According to HSE06 + SOC, hole transport in Ca<sub>5</sub>O<sub>6</sub>Zn [C2/m] has a S (600 K, doping 1e+18 cm⁻³) of 862 μV/K, a S (600 K, doping 1e+19 cm⁻³) of 663 μV/K, a S (600 K, doping 1e+20 cm⁻³) of 465 μV/K and a S (600 K, doping 1e+21 cm⁻³) of 269 μV/K.

At the r2SCAN+rVV10 and r2SCAN level, hafnium pentatelluride [Cm] (remark: signs depend on the cell's orientation) shows an e31 coefficient of 0.39 C/m², an e32 coefficient of 0.07 C/m², an e33 coefficient of 0.16 C/m² and an e35 coefficient of -0.06 C/m².

According to HSE06 + SOC, ordered BiTe<sub>0.5</sub>S<sub>2.5</sub> [Cmcm] has an intrinsic σ/τ at 300 K of 8.6e-05 ×10¹⁸ per Ω m s, an intrinsic σ/τ at 600 K of 0.070 ×10¹⁸ per Ω m s and an intrinsic σ/τ at 900 K of 0.79 ×10¹⁸ per Ω m s.

According to DFT-r2SCAN, lithium dysprosium tetraphosphate [C2/c] has a heat capacity per unit mass at constant volume and 298 K of 0.577 J/g·K.

At the DFT-r2SCAN level, TlC<sub>3</sub>H<sub>2</sub>S [P-1] shows an electronic dielectric constant of 5.57, an ionic part of the relative permittivity of 8.42, a refractive index of 2.36, a birefringence of 0.294, a sub-bandgap reflectance of 0.164 and an electronic contribution to the polarizability of 15.0 Å³ per formula unit.

At the r2SCAN+rVV10 level, Bi<sub>2</sub>GeSe<sub>4</sub> [R3m] (remark: without LO-TO splitting) shows a highest phonon wavenumber at q = 0 (without LO–TO splitting) of 202 cm⁻¹.

According to DFT-r2SCAN, ordered Sc<sub>0.125</sub>Al<sub>0.875</sub>N [Cm] (at 300 K) has a κ<sub>L</sub> of 100 W/(m·K), a lattice thermal conductivity without isotope scattering of 100 W/(m·K), a phonon thermal conductivity for a grain size of 100 nm of 38 W/(m·K), a thermal diffusivity α (lattice only) of 43 mm²/s, a heat capacity at constant volume (C<sub>v</sub>) of 2.37 MJ/(m³ K) and a mode-heat-capacity-weighted average anharmonic linewidth as a percentage of frequency of 0.25.

According to DFT-r2SCAN, ordered Ga<sub>0.2</sub>Al<sub>0.8</sub>P [Imm2] (at 600 K) has a median mean free path of heat carriers of 130 nm, a median phonon group velocity (heat-carrying modes) of 3.8 km s⁻¹ and a thermal-conductivity-weighted median phonon lifetime of 33 ps.